Simulation summary

Formula & Space group & Functional & Remark & Result \\
\hline
Sb$_{2}$TeSe$_{4}$ & C2/m, No. 12 & HSE06+D3(BJ) & - & volume 29.0 A^3/atom \\
Y$_{6}$CSe$_{5}$ & C2/m, No. 12 & HSE & doubtful: it includes the strain energy of another functional's geometry & E$_{form}$ -1.82 eV/atom \\